r²SCAN with spin–orbit coupling predicts that MgV₂O₄ (space group P1̄) has an orbital moment per V atom for M ∥ [1 0.82 0.17] of -0.037 μB and an orbital moment per V atom for M ∥ [1 −0.55 −0.71] of -0.032 μB.
r²SCAN with spin–orbit coupling predicts that RbCeMnO₄ (space group Imma) has a m_orb(Mn) for M ∥ a of -0.017 μB.
r²SCAN with spin–orbit coupling predicts that Ti2FePdCu2Al2 (space group P-4m2) has a Fe orbital magnetic moment (spin quantization axis along c) of 0.028 μB and a m_orb(Fe) for M ∥ a of 0.030 μB.
r²SCAN with spin–orbit coupling predicts that NbCoRu₂ (space group Amm2) has a Co orbital magnetic moment (spin quantization axis along c) of 0.076 μB.
r²SCAN with spin–orbit coupling gives Rh₃PdPt₁₂ (space group P4/mmm) a Pd orbital magnetic moment (spin quantization axis along c) of -0.013 μB and a Pd orbital moment for magnetization along [110] of -0.025 μB.
r²SCAN with spin–orbit coupling gives FeRhIr (space group P3m1) a Rh orbital magnetic moment (spin quantization axis along c) of 0.024 μB, an Ir orbital magnetic moment (spin quantization axis along c) of -0.007 μB, a m_orb(Fe) for M ∥ a of 0.075 μB, a m_orb(Rh) for M ∥ a of 0.018 μB and a m_orb(Ir) for M ∥ a of -0.007 μB.
r²SCAN with spin–orbit coupling predicts that Co₂PdPt₄Cu (space group P4mm) has a Pd orbital magnetic moment (spin quantization axis along c) of 0.018 μB, a Cu orbital magnetic moment (spin quantization axis along c) of -0.005 μB, a m_orb(Pd) for M ∥ a of -0.007 μB and a m_orb(Cu) for M ∥ a of -0.011 μB.
r²SCAN with spin–orbit coupling predicts that FeIrCl₆ (space group P3̄1c) has a Cl orbital magnetic moment (spin quantization axis along c) of 0.005 μB.
r²SCAN with spin–orbit coupling predicts that NiPdPtIn (space group F4̄3m) has a Ni orbital moment for magnetization along [1 1̄ 1] of 0.069 μB.
r²SCAN with spin–orbit coupling gives CrFe₂Ni (space group I4/mmm) a Cr orbital magnetic moment (spin quantization axis along c) of -0.001 μB, a Fe orbital magnetic moment (spin quantization axis along c) of 0.052 μB, a m_orb(Cr) for M ∥ a of -0.010 μB and a m_orb(Fe) for M ∥ a of 0.048 μB.
r²SCAN with spin–orbit coupling predicts that La2MnPt6B (space group R-3m) has a m_orb(La) for M ∥ a of -0.004 μB and a m_orb(Mn) for M ∥ a of 0.037 μB.
r²SCAN with spin–orbit coupling gives MgFe6Ge4 (space group R-3m) a Fe orbital magnetic moment (spin quantization axis along c) of 0.061 μB and a m_orb(Fe) for M ∥ a of 0.057 μB.